Simulation summary

We ran r2SCAN on r2SCAN+rVV10 geometries on In in place of Zn at the 180° domain wall on (21-30) in wurtzite ZnO (an IDB* with a kink every 2½ cells, whose step moves those kinks, charge +1, one defect per 89 Å² of wall) (remark: not checked against measurements) and found that its ΔE‡ for motion of the undefected domain wall, same area of wall is 0.486 eV.
When an O atom (bonded to 1 In, 1 Ga and 2 Zn at 1.97 to 2.30 Å) in amorphous In-Ga-Zn oxide (In:Ga:Zn = 1:4:1) (defect-free, quenched sample 6) is calculated with HSE06 on r2SCAN geometries (remark: such values missed their lab check; a learned potential made the glass), the nuclear quadrupole coupling constant C_Q of ¹⁷O is -2.05 MHz.
We ran r2SCAN+rVV10 on one triplet O2 molecule in amorphous HfO2 (at one cell's lowest site, centred 2.2 Å from the nearest atom of the undisturbed glass, closest contact O to O 2.45 Å, at rest) (remark: a learned potential made the glass; the search can miss sites where the gas takes an electron or reacts) and found that its highest harmonic frequency of the guest (host atoms fixed) is 1520 cm^-1, its 2nd highest harmonic frequency from the guest-only partial Hessian is 290 cm^-1, its harmonic wavenumber ν̃ of the 3rd highest guest mode in a rigid glass matrix is 250 cm^-1, its 4th largest harmonic wavenumber of the guest species with the host immobilized is 200 cm^-1, its 5th largest harmonic wavenumber of the guest species with the host immobilized is 180 cm^-1 and its 6th largest harmonic wavenumber of the guest species with the host immobilized is 150 cm^-1.
When a 5-atom Ta cluster on bare ZrN(100) (lowest form found, unreacted with the surface) is calculated with GGA-PBEsol (remark: the same calculation in r2SCAN+rVV10 missed its lab check), the −E_form per atom of the adsorbed cluster, relative to isolated adatoms (positive = stable) is 1.88 eV, the formation energy per atom with respect to bulk metal is 1.76 eV, the E_bind per atom, free-atom reference (positive = stable) is 7.17 eV and the E_3 + E_2 − EN (adsorbed clusters, N the total number of atoms) is 3.01 eV.
When the Fe_Ga–H_i pair in β-Ga2O3 (space group C2/m) (on Ga bonded to 6 O at 2.00 Å on average, magnetization 5 μB per cell at charge +1 and 4 μB per cell at charge 0, not the lowest-energy form at charge +1) is calculated with HSE06 + one-dimensional multiphonon theory (remark: other routes probably dominate; such values missed their lab check badly, and real capture can be far faster), the direct nonradiative multiphonon electron capture cross section at room temperature, initial charge state +1 is 1.4e-16 cm², the direct nonradiative multiphonon electron capture cross section at T = 150 K, initial charge state +1 is 2.9e-16 cm², the direct nonradiative multiphonon electron capture cross section at T = 450 K, initial charge state +1 is 9.1e-17 cm², the direct multiphonon electron capture coefficient at room temperature for the defect in charge state +1 is 3.2e-09 cm³/s and the Eσ for electron capture near 300 K, initial charge state q = +1 is -0.03 eV.
When the nearest metal to an H on metal at an O vacancy holding one H (charge +1) in amorphous indium gallium zinc oxide with an atomic ratio of In:Ga:Zn = 10:1:1 is calculated with HSE06 ΔSCF on r2SCAN geometries (remark: not checked against measurements; a learned potential made the glass), the In 3d XPS BE shift variability between sites where the probed atom is In (1 SD, n = 15) is 0.18 eV.
When adsorbed IrH(CO)4 on Ir(111) with preadsorbed O at 7.8 atoms/nm² (cell cross-section 1.03 nm^2) is calculated with rev-vdW-DF2 (remark: the layer rearranges into a higher form than its reference, and a lower one may exist; an adsorbed state may be short-lived), the net Bader charge of the adsorbate is -0.01 e, the ΔWF on adsorption is -0.45 eV and the harmonic ν_max of the adsorbate is 2081 cm^-1.
When an O vacancy with 2 N in place of 2 O beside it near the interface of monoclinic HfO2(001) on amorphous SiO2 (distance to interface 1 = 0.7 Å, in m-HfO2) is calculated with HSE (remark: one site in one model; this method missed its lab check), the Et − EV (0/-1, m-HfO2) is 4.74 eV.